crystal; symmetry; system; theory; remark; result; measured
Rb2CrCl2Br2; I4/mmm; spins alternating (101) planes; PBEsol; -; atomic volume 29.2 Å^3/atom; -
Co3Ni2AgIn2; R3m; on the lattice of Pd3Ni2AgIn2; BEEF-vdW; -; magnetization M 0.70 μB/atom; -
Al2B3P4As; R3m; -1% biaxial strain in the (0001) plane; SevenNet-l3i5 (machine-learned potential); -; atomic volume 14.8 Å^3/atom; -
ordered CuGa0.5Al0.5S2; #82; -; r2SCAN; -; formation energy per atom -0.85 eV/atom; -
Ag8In3; #12; -; MACE-MPA-0 (machine-learned potential); -; formation energy per atom -0.06 eV/atom; -
Co7Au; Fm-3m; -; PBEsol; -; theoretical Eg 0.00 eV; -
C3I3N3; #167; under 3 GPa; r2SCAN+rVV10; doubtful; hole eff. mass (directional harmonic avg.) 2.188 m0; -
ordered TiS1.5Te0.5; #156; under 2 GPa; HSE12s; -; D(E) averaged from about 0.2 eV below to about 0.2 eV above EF 0.240 states/eV per atom; -
ordered Na0.5K0.5InO; #8; -; PBEsol; -; atomic volume 20.4 Å^3/atom; -
Fe2In; #164; -; HSE06; -; "D(E) averaged from about 0.2 eV below to about 0.2 eV above EF 0.339 states/eV per atom; spin polarization ratio near the Fermi energy -46.17 %; largest atomic spin magnetic moment 3.014 Bohr magnetons"; -
Hf4NiGaN2; #187; -; BEEF-vdW; -; D(E) averaged from about 0.2 eV below to about 0.2 eV above EF 0.622 states/eV per atom; -
6H-ZnS; P63mc; -3% uniaxial strain along [11-20]; PBEsol; -; me* 0.17 m0; unstrained ZnS (phase not stated): electron mass 0.28 m_e (at Γ)